AgCoPdO4 (Imma); r²SCAN+U; hole mass along the b-axis 4.0 m_e; a-axis hole effective mass 6.9 m_e; c-axis hole mass mh,c 8.0 m_e
triclinic C9H14N4NiS4 (P-1); r²SCAN+rVV10; a-axis hole effective mass 2.7 m_e; hole effective mass at 14 degrees from the direction perpendicular to the ab plane 43 m_e
trigonal Ce2(CN2)N2 (P-3m1); r2SCAN meta-GGA; m* of holes parallel to the (001) plane 1.1 m_e
K2RhH2F8 (P21/c); r2SCAN meta-GGA; effective hole mass along a direction tilted 2° from the c axis 26 m_e; hole mass along the b-axis 29 m_e
orthorhombic In3O2F5 (Pnma); r2SCAN meta-GGA; a-axis hole effective mass 0.74 m_e
Ca2CoSbO6 (P21/m); r²SCAN+U; hole mass along the b-axis 0.87 m_e; effective hole mass 2° away from the [101] direction 8.6 m_e; m*h (∥ [10−1]) 24 m_e
triclinic C19H15BBrNO2 (P-1); r²SCAN+rVV10; effective hole mass 2° away from the [101] direction 6.6 m_e; m* of holes at 23° from the a-axis 15 m_e
triclinic AuIrF6 (P-1); r²SCAN+rVV10; effective hole mass 2° away from the [1−11] direction 1.5 m_e; effective hole mass 13° away from the [11−1] direction 8.5 m_e; effective hole mass 19° away from the [1−1−1] direction 19 m_e